Calculated properties

| Compound | Symmetry | Case | Functional | Remark | Result |
|---|---|---|---|---|---|
| Y2Cu2O5 | Pnma | - | DFT-r2SCAN | - | nearest neighbours (Cu–O) 1.83 Å; nearest neighbours (Y–O) 2.26 Å |
| (010) Ag2Cu2TeO6 surface | C2/m | terminated by AgCuO2 over TeO2 | DFT-r2SCAN | - | moment within spheres of topmost atoms (Cu) 0.51 μB |
| HgZn3Se4 | Pmn21 | (110) surface, ending in Se over Zn and Se, from the bulk band edges | r2SCAN+rVV10 | - | electron affinity 4.63 eV |
| (100) antimony oxychloride surface | P21/c | terminated by Cl over Sb and Cl, from the bulk band edges | DFT-r2SCAN | - | ionization potential 7.12 eV |
| wurtzite gallium nitride | P63mc | complex of a substitutional Be impurity at the Ga site and a substitutional O impurity at the N site (BeGa–ON) | DFT-HSE06 | - | binding energy (positive if they attract) (Be_Ga(-1) + O_N(+1) → Be_Ga–O_N(0)) 0.92 eV |
| Ba2HfTiO6 | P4mm | F on O's site, site 1b at 0.5 0.5 0.96 | r2SCAN with HSE06 band edges | further charges may be stable | transition level above valence band (+1/0) 3.48 eV; transition level below conduction band (+1/0) 0.58 eV |
| (010) La3BiO3 surface | C2/m | terminated by La3BiO3 over La3BiO3, from the bulk band edges | DFT-HSE06 | - | electron affinity 1.56 eV |
| (100) perovskite gadolinium orthogallate surface | - | terminated by 2 O over Gd | DFT-r2SCAN | - | outer atoms move out from slab middle (O) -0.21 Å |